{"formula": "CuSi₂P₃", "sg": "No. 8", "case": "S_{P} defect (next to 2 Cu and 2 Si), 1-in-15 replacement", "xc": "r²SCAN+D3(BJ)", "computed occupied-unoccupied gap [eV]": 0.000}
{"formula": "Ba₂CuO₃", "sg": "No. 71", "case": "Sb_{Cu} defect, 1-in-5 replacement", "xc": "r²SCAN+D4", "substitutional energy [eV]": -0.62}